Relaxed structures from a DFT study of Cd on B's site at the As core of the 90° Shockley partial in BAs (F-43m)

They can include metastable forms and reference structures, such as a clean host or a free molecule. Learned potentials proposed many of the starting structures, and made any amorphous part.

The defect in the dipole's cell (As288B287Cd, charge -1), relaxed in r2SCAN:
576
Lattice="16.5858 -16.6472 0.0114 18.557 16.6472 -0.0169 0 0 13.5337" pbc="T T T"
As 17.357 -14.208 0.031
B 19.263 -13.496 0.031
As 13.294 -11.443 0.019
As 19.16 -11.425 0.021
B 15.245 -10.737 0.021
B 21.074 -10.707 0.014
As 15.207 -8.652 0.017
As 21.036 -8.657 0.011
B 17.162 -7.966 0.015
As 17.174 -5.889 0.016
As 22.966 -5.941 0.005
B 24.908 -5.315 0.019
B 7.258 -5.167 0.01
B 13.262 -5.171 0.011
B 19.132 -5.206 0.013
As 24.913 -3.296 0.025
As 30.634 -3.193 0.021
As 7.193 -3.075 0.007
As 13.339 -3.084 0.012
As 19.203 -3.134 0.016
B 21.159 -2.455 0.011
B 3.226 -2.431 0.032
B 15.349 -2.414 0.015
As 21.306 -0.378 0.012
As 32.367 -0.403 0.018
As 15.564 -0.339 0.027
B 30.425 0.243 0.024
B 17.544 0.349 0.013
B 23.254 0.277 0.007
As 17.777 2.423 0.014
As 6.5 2.489 0.011
As 12.063 2.555 0.026
B 19.761 3.114 0.01
B 13.997 3.18 0.012
As 25.831 5.112 -0.005
As 14.075 5.232 0.008
As 19.881 5.191 0.01
B 16.018 5.906 0.008
B 21.864 5.871 0.009
As 16.053 7.967 0.007
As 21.903 7.958 0.007
B 12.192 8.649 0.002
B 17.996 8.658 0.006
B 23.873 8.652 0.005
As 12.181 10.691 0.005
As 17.98 10.728 0.007
As 23.861 10.75 0.004
B 14.103 11.397 0.002
B 19.92 11.429 0.008
As 19.848 13.505 0.011
B 15.957 14.167 0.008
As 3.012 -0.339 0.078
B 1.025 0.352 0.054
B 6.75 0.395 0.084
B 11.603 0.572 0.3
B 9.952 0.567 0.997
As 9.33 2.543 1.53
As 10.304 -3.005 1.594
B 7.369 5.968 1.646
As 14.44 -14.23 1.719
B 16.358 -13.508 1.72
As 16.242 -11.432 1.713
As 22.046 -11.396 1.696
B 12.274 -10.724 1.708
B 18.177 -10.735 1.711
As 18.135 -8.663 1.707
As 12.264 -8.636 1.7
As 23.934 -8.648 1.679
B 8.284 -7.957 1.707
B 20.073 -7.97 1.704
B 25.879 -8.004 1.694
B 14.226 -7.942 1.709
As 25.874 -5.978 1.699
As 14.236 -5.859 1.71
As 20.079 -5.909 1.705
As 8.288 -5.834 1.698
B 27.794 -5.274 1.701
B 16.212 -5.186 1.711
B 22.021 -5.239 1.698
B 10.279 -5.123 1.653
As 22.067 -3.181 1.703
As 27.785 -3.223 1.703
As 4.25 -3.105 1.725
As 16.287 -3.109 1.716
B 24.001 -2.537 1.704
B 29.692 -2.493 1.711
B 6.206 -2.364 1.734
B 12.384 -2.352 1.688
B 18.267 -2.427 1.713
As 24.063 -0.465 1.707
As 18.437 -0.351 1.722
As 29.423 -0.446 1.725
B 25.996 0.176 1.697
B 20.409 0.336 1.714
B 33.265 0.331 1.717
B 14.688 0.365 1.733
As 26.358 2.164 1.701
As 14.893 2.442 1.706
As 20.702 2.406 1.707
As 3.657 2.454 1.716
Cd 28.695 2.851 1.704
B 16.851 3.126 1.708
B 22.73 3.073 1.704
B 5.533 3.196 1.693
B 11.181 3.308 1.687
As 16.96 5.199 1.702
As 22.84 5.162 1.701
As 11.206 5.312 1.692
As 28.828 5.346 1.691
B 24.844 5.825 1.698
B 13.143 5.941 1.695
B 18.922 5.89 1.702
As 24.873 7.949 1.694
As 13.159 7.979 1.694
As 18.965 7.966 1.7
B 15.091 8.663 1.697
B 20.925 8.66 1.699
As 15.072 10.719 1.697
As 20.913 10.743 1.701
B 17.002 11.414 1.699
B 22.868 11.454 1.699
As 16.931 13.478 1.699
B 18.844 14.195 1.701
As 18.644 16.288 1.71
As 12.726 -0.281 1.772
B 3.981 0.375 1.781
As 6.044 -0.266 1.874
As 9.849 -0.235 3.032
B 9.405 -2.298 3.296
B 8.358 3.279 3.253
As 8.335 5.301 3.316
As 17.355 -14.207 3.417
B 19.263 -13.492 3.413
As 13.294 -11.445 3.399
As 19.158 -11.425 3.403
B 15.245 -10.739 3.403
B 21.078 -10.72 3.395
As 15.208 -8.655 3.399
As 21.038 -8.664 3.393
As 9.262 -8.646 3.421
B 17.162 -7.968 3.4
B 22.969 -7.982 3.378
B 11.25 -7.945 3.39
As 17.176 -5.891 3.4
As 22.967 -5.942 3.386
As 11.257 -5.829 3.374
B 24.908 -5.315 3.381
B 13.251 -5.155 3.404
B 19.133 -5.206 3.398
B 7.308 -5.108 3.402
As 24.914 -3.294 3.382
As 30.637 -3.193 3.4
As 13.306 -3.061 3.414
As 19.206 -3.134 3.402
As 7.3 -2.972 3.398
B 26.823 -2.602 3.418
B 21.162 -2.455 3.399
B 3.208 -2.435 3.41
B 15.331 -2.406 3.414
As 21.312 -0.378 3.407
As 32.379 -0.404 3.414
As 2.986 -0.342 3.428
B 30.44 0.242 3.421
B 23.26 0.276 3.411
B 1.012 0.353 3.415
B 11.789 0.397 3.448
B 17.531 0.352 3.433
As 17.777 2.425 3.405
As 23.628 2.351 3.45
As 12.027 2.484 3.376
As 6.479 2.557 3.399
B 25.682 2.968 3.447
B 13.974 3.144 3.395
B 19.763 3.116 3.402
B 32.024 3.123 3.426
As 25.831 5.11 3.399
As 14.063 5.211 3.387
As 19.883 5.194 3.395
B 16.011 5.894 3.392
B 21.869 5.877 3.392
B 27.826 5.903 3.402
B 10.256 5.971 3.376
As 10.254 7.995 3.383
As 16.047 7.96 3.389
As 21.911 7.969 3.39
B 12.194 8.655 3.38
B 17.992 8.653 3.392
B 23.888 8.67 3.386
As 12.182 10.696 3.379
As 17.975 10.725 3.392
As 23.888 10.782 3.386
B 14.105 11.399 3.392
B 19.914 11.425 3.392
As 19.837 13.501 3.393
B 15.961 14.167 3.394
As 26.583 -0.602 3.54
As 15.535 -0.332 3.455
As 30.193 2.276 3.583
B 6.931 0.563 3.698
B 8.574 0.557 4.406
As 9.196 2.524 4.93
As 10.292 -3.003 5.046
As 24.278 -0.552 4.965
B 7.376 5.957 5.032
As 14.473 -14.22 5.127
B 16.384 -13.504 5.123
As 16.247 -11.43 5.099
As 22.043 -11.387 5.094
B 12.288 -10.752 5.089
B 18.18 -10.732 5.096
As 12.253 -8.655 5.081
As 18.137 -8.661 5.092
As 23.937 -8.65 5.065
B 14.221 -7.96 5.089
B 20.076 -7.97 5.086
B 25.874 -7.986 5.081
B 8.279 -7.941 5.102
As 25.869 -5.956 5.084
As 14.236 -5.872 5.089
As 20.085 -5.908 5.087
As 8.285 -5.831 5.097
B 27.806 -5.305 5.086
B 16.214 -5.194 5.092
B 22.027 -5.238 5.08
B 10.273 -5.122 5.072
As 27.789 -3.278 5.09
As 22.083 -3.185 5.082
As 4.23 -3.123 5.093
As 16.297 -3.117 5.096
B 24.023 -2.567 5.069
B 29.659 -2.517 5.091
B 6.165 -2.367 5.089
B 18.28 -2.428 5.097
B 12.335 -2.346 5.128
As 18.473 -0.353 5.111
As 29.515 -0.434 5.083
B 20.442 0.34 5.104
B 27.533 0.287 5.112
B 33.282 0.339 5.108
B 3.86 0.372 5.133
As 26.982 2.328 5.077
As 14.877 2.442 5.098
As 20.693 2.414 5.105
As 3.652 2.461 5.097
B 16.847 3.122 5.095
B 22.692 3.09 5.109
B 28.987 3.066 5.115
B 5.536 3.216 5.095
B 11.131 3.181 5.062
As 11.178 5.24 5.063
As 16.958 5.198 5.087
As 22.835 5.174 5.088
As 28.888 5.165 5.068
B 24.841 5.848 5.077
B 13.121 5.907 5.074
B 18.923 5.886 5.088
As 13.147 7.958 5.071
As 18.964 7.962 5.085
As 24.87 7.962 5.08
B 15.086 8.647 5.079
B 20.923 8.653 5.084
As 15.072 10.704 5.078
As 20.908 10.736 5.082
B 16.999 11.414 5.085
B 22.861 11.441 5.079
As 16.932 13.483 5.087
B 18.85 14.196 5.09
As 18.668 16.29 5.104
As 5.808 -0.285 5.179
B 14.57 0.373 5.16
As 12.493 -0.257 5.25
As 8.68 -0.264 6.41
B 9.139 -2.327 6.671
B 23.448 0.292 6.734
As 23.736 2.36 6.746
B 25.827 3.008 6.741
B 8.356 3.26 6.662
As 8.325 5.287 6.718
As 17.369 -14.206 6.81
B 19.273 -13.492 6.803
As 13.293 -11.45 6.786
As 19.164 -11.421 6.789
B 15.245 -10.741 6.79
B 21.079 -10.701 6.782
As 9.282 -8.681 6.781
As 15.206 -8.657 6.784
As 21.043 -8.648 6.778
B 11.256 -7.965 6.77
B 17.163 -7.965 6.784
B 22.977 -7.964 6.761
As 11.27 -5.856 6.754
As 17.18 -5.888 6.785
As 22.984 -5.919 6.769
B 24.924 -5.269 6.778
B 7.256 -5.162 6.784
B 13.261 -5.175 6.78
B 19.142 -5.2 6.782
As 24.957 -3.227 6.776
As 30.637 -3.211 6.772
As 7.192 -3.072 6.777
As 13.339 -3.087 6.783
As 19.225 -3.126 6.785
B 26.887 -2.599 6.788
B 3.226 -2.431 6.801
B 15.351 -2.414 6.787
B 21.196 -2.445 6.777
As 21.423 -0.375 6.754
As 32.341 -0.375 6.794
As 3.015 -0.339 6.849
As 15.572 -0.34 6.805
B 17.559 0.349 6.798
B 30.363 0.285 6.801
B 1.03 0.354 6.827
As 17.779 2.423 6.792
As 29.996 2.359 6.813
As 6.503 2.49 6.777
As 12.061 2.556 6.793
B 19.763 3.112 6.794
B 31.951 3.117 6.784
B 13.993 3.183 6.779
As 25.85 5.124 6.751
As 14.073 5.234 6.773
As 19.883 5.189 6.783
B 27.846 5.836 6.759
B 16.016 5.908 6.775
B 21.869 5.87 6.782
B 10.252 5.952 6.751
As 10.252 7.984 6.756
As 16.051 7.968 6.773
As 21.904 7.958 6.778
B 12.196 8.635 6.762
B 17.994 8.66 6.775
B 23.874 8.651 6.774
As 12.186 10.668 6.762
As 17.979 10.73 6.776
As 23.861 10.75 6.772
B 14.105 11.383 6.765
B 19.919 11.43 6.776
As 19.846 13.506 6.781
B 15.943 14.182 6.772
As 27.121 -0.587 6.893
B 6.751 0.396 6.851
B 11.601 0.572 7.068
B 9.95 0.567 7.765
As 9.328 2.543 8.297
As 23.934 -8.644 8.446
B 10.28 -5.124 8.419
As 10.304 -3.006 8.361
B 7.37 5.971 8.412
As 14.43 -14.22 8.487
B 16.358 -13.502 8.488
As 16.248 -11.428 8.48
As 22.049 -11.393 8.463
B 12.262 -10.788 8.476
B 18.183 -10.728 8.478
As 12.238 -8.674 8.468
As 18.142 -8.656 8.474
B 8.292 -7.966 8.473
B 14.213 -7.97 8.476
B 20.083 -7.958 8.471
B 25.874 -7.996 8.461
As 25.871 -5.967 8.466
As 14.229 -5.874 8.477
As 20.099 -5.892 8.472
As 8.291 -5.838 8.465
B 27.81 -5.342 8.471
B 16.211 -5.193 8.478
B 22.048 -5.211 8.465
As 27.809 -3.33 8.47
As 4.25 -3.105 8.492
As 16.294 -3.112 8.483
As 22.123 -3.143 8.47
B 29.694 -2.574 8.477
B 24.078 -2.484 8.47
B 6.205 -2.36 8.501
B 12.382 -2.352 8.455
B 18.286 -2.427 8.479
As 29.442 -0.545 8.482
As 18.497 -0.355 8.488
As 24.278 -0.408 8.471
As 12.724 -0.281 8.538
B 20.519 0.334 8.48
B 26.216 0.282 8.466
B 33.257 0.342 8.483
B 3.986 0.377 8.549
B 14.684 0.367 8.499
As 26.742 2.311 8.468
As 14.888 2.444 8.473
As 20.743 2.405 8.473
As 3.668 2.456 8.482
B 28.88 2.97 8.468
B 16.844 3.128 8.475
B 22.784 3.061 8.47
B 5.54 3.199 8.459
B 11.179 3.308 8.454
As 28.834 5.11 8.461
As 16.957 5.201 8.468
As 22.861 5.157 8.467
As 11.204 5.312 8.459
B 24.864 5.828 8.464
B 13.142 5.939 8.462
B 18.92 5.892 8.469
As 24.879 7.949 8.461
As 13.159 7.975 8.461
As 18.963 7.967 8.467
B 15.091 8.66 8.464
B 20.923 8.661 8.466
As 15.073 10.715 8.465
As 20.912 10.744 8.468
B 16.997 11.421 8.466
B 22.867 11.454 8.466
As 16.921 13.489 8.466
B 18.838 14.199 8.469
As 18.639 16.291 8.478
As 6.045 -0.264 8.642
As 9.847 -0.235 9.798
As 27.132 -0.584 10.035
B 8.359 3.279 10.02
B 22.978 -7.966 10.144
As 11.257 -5.834 10.138
B 9.404 -2.296 10.061
As 29.997 2.359 10.129
As 12.024 2.485 10.142
As 8.335 5.301 10.082
B 10.254 5.971 10.142
As 10.253 7.995 10.148
As 17.371 -14.204 10.171
B 19.273 -13.488 10.173
As 13.294 -11.452 10.168
As 19.164 -11.42 10.168
B 15.247 -10.743 10.169
B 21.083 -10.713 10.161
As 9.28 -8.68 10.163
As 15.207 -8.66 10.166
As 21.046 -8.654 10.159
B 11.251 -7.953 10.154
B 17.164 -7.967 10.165
As 17.182 -5.89 10.165
As 22.984 -5.92 10.155
B 24.925 -5.27 10.156
B 13.25 -5.159 10.168
B 19.143 -5.2 10.164
B 7.307 -5.102 10.162
As 24.958 -3.226 10.163
As 30.638 -3.208 10.181
As 13.306 -3.063 10.177
As 19.228 -3.126 10.166
As 7.299 -2.969 10.161
B 26.889 -2.596 10.153
B 3.207 -2.435 10.175
B 15.333 -2.407 10.176
B 21.198 -2.446 10.166
As 21.426 -0.375 10.198
As 32.344 -0.373 10.17
As 2.988 -0.342 10.192
As 15.542 -0.333 10.21
B 23.455 0.293 10.212
B 30.367 0.284 10.164
B 1.016 0.354 10.177
B 11.786 0.398 10.213
B 17.544 0.351 10.182
As 17.779 2.425 10.16
As 23.738 2.362 10.195
As 6.48 2.558 10.167
B 25.828 3.01 10.193
B 13.97 3.146 10.161
B 19.764 3.113 10.151
B 31.953 3.115 10.152
As 25.85 5.125 10.176
As 14.061 5.212 10.155
As 19.886 5.192 10.155
B 27.846 5.837 10.161
B 16.009 5.895 10.159
B 21.874 5.876 10.152
As 16.045 7.961 10.157
As 21.912 7.968 10.152
B 12.198 8.64 10.155
B 17.99 8.655 10.158
B 23.889 8.669 10.151
As 12.188 10.672 10.158
As 17.974 10.727 10.157
As 23.888 10.783 10.151
B 14.106 11.386 10.164
B 19.913 11.426 10.157
As 19.835 13.502 10.157
B 15.946 14.183 10.162
B 6.932 0.564 10.466
B 8.574 0.558 11.174
As 9.195 2.524 11.698
As 14.479 -14.219 11.847
As 12.253 -8.654 11.847
As 23.937 -8.65 11.831
B 25.874 -7.985 11.846
B 8.279 -7.94 11.842
As 8.285 -5.831 11.845
B 10.273 -5.122 11.833
As 10.292 -3.003 11.81
B 20.441 0.34 11.849
B 27.531 0.289 11.823
As 20.692 2.413 11.841
B 22.691 3.089 11.831
B 28.985 3.068 11.821
B 11.13 3.18 11.83
As 11.178 5.24 11.83
As 22.835 5.174 11.847
B 24.841 5.848 11.85
B 13.121 5.906 11.846
B 18.923 5.886 11.848
B 7.376 5.957 11.798
As 13.147 7.957 11.847
As 18.964 7.962 11.847
As 24.869 7.962 11.844
B 15.085 8.646 11.849
B 20.923 8.653 11.847
As 20.908 10.736 11.846
B 16.999 11.415 11.849
B 22.861 11.441 11.844
B 16.385 -13.504 11.851
As 16.249 -11.43 11.862
As 22.043 -11.387 11.861
B 12.288 -10.752 11.857
B 18.181 -10.731 11.861
As 18.138 -8.66 11.857
B 14.221 -7.96 11.855
B 20.076 -7.969 11.852
As 25.87 -5.956 11.851
As 14.236 -5.872 11.853
As 20.085 -5.908 11.854
B 27.807 -5.305 11.855
B 16.214 -5.194 11.855
B 22.028 -5.238 11.85
As 27.789 -3.276 11.852
As 22.082 -3.186 11.859
As 4.23 -3.123 11.858
As 16.297 -3.117 11.857
B 24.022 -2.571 11.873
B 29.659 -2.515 11.863
B 6.165 -2.367 11.853
B 18.279 -2.428 11.854
B 12.335 -2.346 11.89
As 18.472 -0.353 11.856
As 29.512 -0.43 11.879
As 5.808 -0.285 11.945
B 33.278 0.339 11.867
B 3.86 0.372 11.898
B 14.569 0.372 11.916
As 26.981 2.331 11.859
As 14.877 2.442 11.86
As 3.652 2.461 11.862
B 16.847 3.122 11.853
B 5.535 3.216 11.862
As 16.958 5.198 11.85
As 28.887 5.167 11.853
As 15.072 10.704 11.851
As 16.931 13.484 11.85
B 18.849 14.197 11.853
As 18.666 16.29 11.859
As 24.268 -0.557 11.987
As 12.493 -0.257 12.011
As 8.68 -0.265 13.177
B 9.14 -2.328 13.437
As 26.553 -0.6 13.373
As 30.191 2.281 13.359
B 8.354 3.259 13.431
As 9.263 -8.644 13.522
B 11.254 -7.956 13.533
B 22.969 -7.979 13.527
As 11.27 -5.85 13.518
B 26.819 -2.599 13.52
As 23.627 2.352 13.492
B 25.684 2.969 13.488
B 32.025 3.122 13.503
As 8.326 5.287 13.485
B 27.826 5.906 13.517
B 10.253 5.952 13.518
As 10.253 7.984 13.521
